Simulation summary

In3 Pt7 [No. 12]
functional: r2SCAN
density of states at the Fermi energy including spin-orbit interaction: 0.49 per eV per atom

Br8 Ge2 K1 Sb1 [No. 2], 121Sb Mössbauer effect
functional: r2SCAN+rVV10
δ_IS (Sb, rel. to InSb): -9.35 mm/s
Mössbauer quadrupole coupling of antimony: 2.12 mm/s
principal component of the electric field gradient at the antimony site: -4.84 ×10²¹ V/m²
η of the EFG at Sb: 0.89

Ca1 O6 Ru1 Zr1 [No. 163]
functional: r2SCAN
T_C: 224 K
mean-field estimate of the ordering temperature: 286 K
Weiss temperature: 286 K
bandwidth of spin-wave excitations: 101 meV

C3 N1 Ti4 [No. 166]
functional: r2SCAN
average Bader volume per Ti atom: 7.7 Å3
average Bader volume per C atom: 12.4 Å3
average Bader volume per N atom: 11.8 Å3